First-principles data

## TaW3S7Te in P1, triclinic, I atom occupying a S lattice site (site 3 of 7), 1 of 14 replaced
optB88-vdW results
remark: doubtful: it includes the strain energy of another functional's geometry
substitution energy E_sub: 0.85 eV

## Sc2WRh9 in P4/mmm, Ta substituting for Sc, 1 in 8
PBEsol results
DOS near E_F (about ±0.4 eV): 0.847 states/eV per atom

## Cr3N in P312, trigonal, neutral Cr-on-N antisite, 24-atom cell, N-rich growth conditions
PBEsol results
defect formation enthalpy ΔH_f: 6.89 eV

## Pb3CdSnTe5 in Cm, monoclinic
PBEsol results
remark: doubtful: it relaxed to a cell whose proportions differ from the given one's by over 8%
bulk elastic modulus: 47 GPa